DFT results

## α-cristobalite SiO$_{2}$(101) surface with 4.9 single silanol groups per nm², band of the torsion of OH bonded to Si (one mode per cell) at the reacting site before the step Zn-O-H* + Hf(NMe2)4 → Zn-O-Hf(NMe2)3* + HNMe2 (earlier: ZnMe2 binds at O-H and loses Me as CH4, then H2O replaces the grafted group's Me with OH, releasing CH4), supercell cross-section 1.6 nm²
PBEsol results
remark: not checked against measurements
per-cell infrared absorption intensity for light polarized normal to the surface: 30 km/mol